Computed values

DFT-r2SCAN predicts that LaMnCuGe2 (I-4m2) has an energy of formation of -0.61 eV/atom.
DFT-r2SCAN gives Mg₄IrAg (C2/m) a reflectance (450 nm) of 56 %, a reflectance (550 nm) of 54 %, a reflectance (633 nm) of 58 % and a reflectance (650 nm) of 59 %.
r2SCAN+rVV10 predicts that C₁₁H₁₃CrNO₅S (P-1) has a volume of 10.1 Å³/atom.
DFT-r2SCAN gives WPd₂Pt (P4mm) a states at Fermi level with spin-orbit coupling of 0.76 per eV per atom.